Simulation summary

Task: estimate the PBEsol+DMFT result for the (100) surface of MnAuO3 (P21/m) (4.4 Å film) (remark: not the ground state).
Answer: theoretical band gap 1.66 eV

Q: What does SOGGA11 give for Pt6CuNi3Al6 (I4mm)?
A: The theoretical band gap is 0.00 eV.

Task: estimate the HSE06 result for the (110) surface of RbHgF2Br (P21/m) (11.7 Å film).
Answer: theoretical band gap 3.89 eV

Task: estimate the HSE06 result for the (100) surface plane of tetragonal LaNaRb2F6 (I4/m, #87) (film 12.7 angstroms in thickness).
Answer: theoretical band gap 6.56 eV